Calculated properties

[DFT-HSE06] Mg10Si3O14F4 in #58: calculated direct band gap = 6.99 eV, calculated fundamental gap including spin–orbit effects = 6.96 eV
[DFT-r2SCAN] In3AuNa3O8 in #12: effective hole mass along a direction 4° from the a axis = 2.1 mₑ, m*_h,b = 6.6 mₑ, hole effective mass m_h* at 4° from the (001) normal = 35 mₑ
[DFT-r2SCAN] PdSbO4 in #13: number of 2p electrons per oxygen atom in filled states = 5.0, occupied O 2p band center relative to the valence band maximum = -4.32 eV
[DFT-r2SCAN] ZnPt3Y3 in #63: ⟨V_Bader⟩(Y) = 15.5 Å³, ⟨V_Bader⟩(Pt) = 28.6 Å³, ⟨V_Bader⟩(Zn) = 16.1 Å³
[DFT-r2SCAN] Bi2CaO4 in #74: number of 6s electrons per bismuth atom in filled states = 1.8, occupied Bi 6s band center relative to the valence band maximum = -8.96 eV, number of 6p electrons per bismuth atom in filled states = 1.4, occupied Bi 6p band center relative to the valence band maximum = -4.32 eV, number of 2p electrons per oxygen atom in filled states = 5.1, occupied O 2p band center relative to the valence band maximum = -3.08 eV
[r2SCAN+rVV10] La3SrBa4Te8 in #166: ⟨V_Bader⟩(Ba) = 29.4 Å³, ⟨V_Bader⟩(Sr) = 20.4 Å³, ⟨V_Bader⟩(La) = 25.2 Å³, ⟨V_Bader⟩(Te) = 49.5 Å³
[r2SCAN+rVV10] UOI in #12: volume = 28 Å³ per atom
[r2SCAN+rVV10] Cs5SbSe4Cl2 in Amm2, 121Sb Mössbauer spectrum: δ_IS (Sb, rel. to InSb) = 1.86 mm/s, antimony nuclear quadrupole coupling e²Qq = -1.36 mm/s, antimony electric field gradient (V_zz) = 3.11 ×10²¹ V/m², Sb quadrupolar asymmetry parameter η_Q = 0.62